DFT-HSE06 predicts that a (1 1 0)-oriented surface of tetragonal intermetallic NbIr8 (I4/mmm) (11.6 Å thick) has a work function of 5.2 eV.
DFT-PBEsol gives a (1 0 0)-oriented surface of tetragonal intermetallic Pt4Cu5 (I4/mmm) (7.9 Å thick) a work function of 5.0 eV.
DFT-HSE06 gives a (0 1 0)-oriented surface of monoclinic intermetallic Ni7In3 (C2/m) (7.6 Å thick) a work function of 4.3 eV.
r²SCAN+rVV10 predicts that a (10-10)-oriented surface of trigonal intermetallic V2Fe (P-3m1) (14.0 Å thick) has a work function of 4.1 eV.
DFT-HSE06 predicts that a (11-20)-oriented surface of trigonal Mn6CN2 (P-31m) (9.4 Å thick) (remark: doubtful) has a work function of 3.2 eV.
DFT-HSE06 predicts that a (1 0 0)-oriented surface of orthorhombic intermetallic NbWMo2 (Immm) (9.5 Å thick) has a work function of 4.0 eV.
DFT-HSE06 gives a (1 0 0)-oriented surface of orthorhombic intermetallic Sc2Co2Zn (Immm) (9.8 Å thick) a work function of 3.8 eV.
DFT-PBEsol predicts that the (101) surface of PdAuIn4 (P4/mmm) (7.4 Å film) has a work function of 4.1 eV.
DFT-HSE06 gives a slab model of the (110) surface of intermetallic Sr4Ca3 (~10 Å thick ({110} of the parent cubic lattice), outermost Ca replaced by Ba) a work function of 2.5 eV.
DFT-HSE06 predicts that the (100) surface of AgAl3 (P4/nmm) (12.9 Å film) has a work function of 4.1 eV.
DFT-r2SCAN predicts that a (0 0 1)-oriented surface of tetragonal intermetallic HfNbAg (P4/nmm) (9.6 Å thick) has a work function of 3.9 eV.
DFT-PBEsol gives a slab model of the (101) surface of iridium silicide Ir3Si (roughly 11 angstroms thick) a work function of 5.2 eV.